Calculated properties

1. low-quartz SiO2(0001), bare, siloxane-terminated, C atom (bonded to 3 H and Al; one of 2 alike) of intact adsorbed AlMe2Cl, coverage 0.70 per nm²: PBEsol ΔSCF on r2SCAN+rVV10 geometries (remark: not checked against measurements) C 1s core-level shift with respect to C bound to 3 H and Al in gaseous dimethylaluminum chloride -1.45 eV
2. HfO2(-111) (monoclinic, fluorinated, F coverage 18.3 nm⁻²), C atom (bonded to 3 H and Si; one of 3 alike) of intact adsorbed SiHMe3, coverage 0.76 per nm²: r2SCAN ΔSCF on r2SCAN+rVV10 geometries (remark: not checked against measurements; the surface is metastable, as it has a lower form; a bond of the surface opens) core-level C 1s binding-energy shift (relative to C bonded to 3 H and Si in gaseous SiHMe3) -0.12 eV, initial-state part of the C 1s shift (relative to C bonded to 3 H and Si in gaseous SiHMe3) 0.91 eV, final-state (screening) part of the C 1s shift (relative to C bonded to 3 H and Si in gaseous SiHMe3) -1.03 eV